With r2SCAN, we obtain for cesium uranyl nitrate [R-3c] a vibrational free energy (50 K) of 92 meV/atom, a vibrational free energy (100 K) of 88 meV/atom, a vibrational free energy (200 K) of 72 meV/atom, a vibrational free energy (298 K) of 49 meV/atom, a vibrational free energy (600 K) of -52 meV/atom and a vibrational free energy (1000 K) of -236 meV/atom.
Calculations on MnGe(BO₃)₂ [R-3] with r2SCAN+U and HSE06 yield a strongest infrared line of 1245 cm-1, a strongest infrared line's intensity of 5250 km/mol, a total infrared intensity of 8562 km/mol and a highest polar longitudinal frequency of 1419 cm-1.